According to r2SCAN+rVV10, SF6 adsorbed on bare Si(100), with buckled dimers (p(2×2)) (coverage 0.85 per nm², reacted: split into SF3 (on Si) and 3 × F (on Si), 3 S-F bonds opened) (remark: this method missed its lab check; other products may be lower) has a reactive adsorption energy from the gas (negative if exothermic) of -8.92 eV.